Simulation summary

a single Zr adatom on Pd(111); r2SCAN+rVV10 (remark: this method missed its lab check on metal adatoms; the program warned about an electronic state; the slab's magnetism may be an artefact); adsorption energy from the free atom (negative if bound): -7.260 eV